When BaIn2F8 (C2/m) is calculated with r2SCAN + SOC, the Eg (r2SCAN+SOC) is 4.74 eV.

We ran r2SCAN + SOC on Ba3MoO6 (R-3) and found that its Eg (r2SCAN+SOC) is 2.77 eV.

When HfY2K2Se6 (C2/m, no. 12) is calculated with r2SCAN + SOC, the Eg (r2SCAN+SOC) is 1.79 eV.

We ran r2SCAN + SOC on Ag3NbTe4 (P-43m) and found that its Eg (r2SCAN+SOC) is 1.10 eV.

When Cs2HBO2 (Cmc21, no. 36) is calculated with r2SCAN + SOC, the Eg (r2SCAN+SOC) is 4.23 eV.

We ran r2SCAN + SOC on Ag2AuSbS4 (Pmn21) and found that its Eg (r2SCAN+SOC) is 0.85 eV.

When C12H14N2O6P2Zn (P-1, no. 2) is calculated with r2SCAN + SOC, the Eg (r2SCAN+SOC) is 3.14 eV.

When InNaK2Br4 (P2/m, no. 10) is calculated with r2SCAN + SOC, the Eg (r2SCAN+SOC) is 3.17 eV.

When CdCs2GeCl6 (Fm-3m, no. 225) is calculated with r2SCAN + SOC, the Eg (r2SCAN+SOC) is 2.12 eV.

We ran r2SCAN + SOC on Cu2SrS2 (Pnma, no. 62) and found that its Eg (r2SCAN+SOC) is 1.19 eV.

When CuYSrTe2S (Cmcm, no. 63) is calculated with r2SCAN + SOC, the Eg (r2SCAN+SOC) is 0.70 eV.

We ran r2SCAN + SOC on AuKRbI (R3m, no. 160) and found that its Eg (r2SCAN+SOC) is 3.08 eV.

When LaAlSe3 (C2/m) is calculated with r2SCAN + SOC, the Eg (r2SCAN+SOC) is 1.53 eV.

We ran r2SCAN + SOC on BiHgSrK (F-43m, no. 216) and found that its Eg (r2SCAN+SOC) is 0.55 eV.

We ran r2SCAN + SOC on YKTeS (R3m, no. 160) and found that its Eg (r2SCAN+SOC) is 1.36 eV.

When CoVO4 (Cmcm) is calculated with r2SCAN + SOC, the Eg (r2SCAN+SOC) is 1.08 eV.

We ran r2SCAN + SOC on ZnSr3ON2 (P4/mmm, no. 123) and found that its Eg (r2SCAN+SOC) is 1.22 eV.

We ran r2SCAN + SOC on TiRbF5 (Imma, no. 74) and found that its Eg (r2SCAN+SOC) is 4.62 eV.

We ran r2SCAN + SOC on OsN5H12OCl3 (I4mm, no. 107) and found that its Eg (r2SCAN+SOC) is 2.62 eV.

When Ba3BO3Br3 (P-1, no. 2) is calculated with r2SCAN + SOC, the Eg (r2SCAN+SOC) is 4.65 eV.

When SrKGeCl5 (C2/c, no. 15) is calculated with r2SCAN + SOC, the Eg (r2SCAN+SOC) is 4.23 eV.

When Be2MgBr6 (C2/c, no. 15) is calculated with r2SCAN + SOC, the Eg (r2SCAN+SOC) is 5.19 eV.

When V8K2O21 (C2/m, no. 12) is calculated with r2SCAN + SOC, the Eg (r2SCAN+SOC) is 1.37 eV.

We ran r2SCAN + SOC on AlPoCl (Pnnm, no. 58) and found that its Eg (r2SCAN+SOC) is 2.18 eV.